{"formula": "tetragonal RbAg₅Te₃", "sg": "No. 123", "xc": "r2SCAN+rVV10", "mean atomic volume [Å3/atom]": 25.6}